formula	space group	system	method	remark	result
YAuIn	P31m	neutral In-on-Y antisite, 27-atom cell, from the pure elements	MACE-MPA-0 (machine-learned potential)	-	E$_f$ 1.93 eV
(010)-oriented CrFe$_2$Rh$_3$ surface	Cmmm	5.6 Å film	PET-OMat-S (machine-learned potential)	-	γ$_{surf}$ 2.35 J/m^2
InGaAsSb	P-4m2	$\mathrm{P_{As}}$ (next to 4 Ga), 1 in 8	SOGGA	-	theoretical electronic gap between occupied and empty levels 0.000 eV
(101)-oriented V$_2$MnRu$_3$ surface	P4/mmm	5.7 Å film	r2SCAN meta-GGA	not the ground state	work function φ 4.09 eV